Computed values

ZrSe3 (space group P21/m), Mo substituting for Zr, 1 in 12; SevenNet-l3i5 (machine-learned potential) (remark: doubtful: it includes the strain energy of another functional's geometry); substitution energy 3.60 eV
SiS2 (space group P21/c), Pd substituting for Si, 1 in 12; vdW-DF-C09 (remark: doubtful: it includes the strain energy of another functional's geometry); substitution energy 2.98 eV
monoclinic O5V2 (space group C2/m), oxygen-site nitrogen (3-fold site), 1 in 20; r²SCAN; substitution energy 4.67 eV
trigonal AsGa4In2Sb5 (space group P3m1), antimony-site tin (site 3 of 5), 1 in 15; r²SCAN (remark: doubtful); substitution energy 0.78 eV
orthorhombic Nb6TaTi (space group Amm2), niobium-site zirconium (site 2 of 4), 1 in 24; r²SCAN; substitution energy 0.42 eV
Hf3Si2 (space group P4/mbm), Pb substituting for Hf (6-fold site), 1 in 18; HSE06; substitution energy 3.76 eV
orthorhombic Al3Pd5 (space group Pbam), palladium-site platinum (next to 5 Al and 7 Pd), 1 in 20; rMS-RPBEl (remark: doubtful: it includes the strain energy of another functional's geometry); substitution energy -0.14 eV
triclinic AlN3SiZn (space group P1), aluminum-site boron, 1 in 6; vdW-DF2 (remark: doubtful: it includes the strain energy of another functional's geometry); substitution energy 2.45 eV